First-principles data

Calculations on monoclinic Sn2Cd3Pt3 in Pm with MACE-MPA-0 (machine-learned potential) (remark: doubtful: it relaxed to a cell whose proportions differ from the given one's by over 8%) yield an energy of formation of -0.30 eV per atom.

With PBEsol, we obtain for Hf2Zr3N5 in I4/mmm an energy of formation of -1.97 eV per atom.

Calculations on hexagonal NbCrSe4 in P-6m2 with rev-vdW-DF2 (remark: doubtful) yield an energy of formation of -0.65 eV per atom.

Calculations on tetragonal PdCo2Fe in P4mm with PET-OMat-S (machine-learned potential) yield an energy of formation of 0.01 eV per atom.